At the HSE level, InTi4C2P in P-6m2 shows a calculated band gap of 0.0 eV.
According to HSE, the (100) Cs2AsF5 surface in I4mm (9.9 Å thin film) has a calculated band gap of 5.8 eV.
According to HSE, Ru4WTa5 in P4/mmm has a calculated band gap of 0.0 eV.
According to r²SCAN, the (100) surface of Hg5S2Te3 in I-4m2 (6.7 Å film) (remark: doubtful: the cell's symmetry or starting geometry may have kept it from a lower structure) has a calculated band gap of 0.5 eV.
At the HSE12 level, the (110) CoNbTa surface in Fmmm (4.3 Å thin film) shows a calculated band gap of 0.0 eV.
At the HSE12s level, a (110) slab of nickel monoselenide (~9 Å thick, outermost Se replaced by Te) shows a calculated band gap of 0.0 eV.
According to HISS, Mo6TiHf7 in Pm has a calculated band gap of 0.0 eV.
According to EV93, PtNiPd4 in P1 has a calculated band gap of 0.0 eV.
According to HSE, cadmium hexafluorozirconate in Fm-3m has a calculated band gap of 8.2 eV.
According to HISS, the (11-20) surface of CrV2MoN4 in P3m1 (4.1 Å film) has a calculated band gap of 0.0 eV.
At the HSE06+D3(BJ) level, an ultrathin sheet of neodymium tritelluride in Cmcm (1 ML) shows a calculated band gap of 0.0 eV.
At the HSE level, the (110) surface of Mn2CoZn in P4mm (8.0 Å film) shows a calculated band gap of 0.0 eV.
At the HSE12s level, the (100) RhZnYGe2 surface in I-4m2 (6.0 Å thin film) shows a calculated band gap of 0.0 eV.
At the HSE level, In4TlI5 in Immm shows a calculated band gap of 2.0 eV.
At the HSEsol level, a (100) slab of AlCu8 (~8 Å thick ({110} of the parent cubic lattice)) shows a calculated band gap of 0.0 eV.
According to BEEF-vdW, the (010) Zn3MgSeTe3 surface in Cm (6.4 Å thin film) has a calculated band gap of 2.1 eV.
At the HSE level, Ca2Sr2S3O in Imm2 shows a calculated band gap of 3.6 eV.
According to HSE, the (100) Cd5S2Se3 surface in Imm2 (6.3 Å thin film) has a calculated band gap of 2.5 eV.
According to HISS, BiSbSeTe2 in Cm has a calculated band gap of 0.6 eV.
At the HSE level, a (001) film of MoNiB2 (about 13 Å thick (on the ordered crystal's own axes), with Ir for the outermost Ni) shows a calculated band gap of 0.0 eV.
At the HISS level, the (100) TiZr2O6 surface in P42/mnm (9.5 Å thin film) shows a calculated band gap of 5.5 eV.
According to HISS, a (101) film of Sr2Ag2In (about 9 Å thick (on the ordered crystal's own axes)) has a calculated band gap of 0.0 eV.
At the HSE level, the (110) surface of Rh2ZnGe in P4/mmm (8.5 Å film) shows a calculated band gap of 0.0 eV.
According to HSE, the (110) Co4IrFe surface in Pmmm (8.2 Å thin film) (remark: not the ground state) has a calculated band gap of 0.0 eV.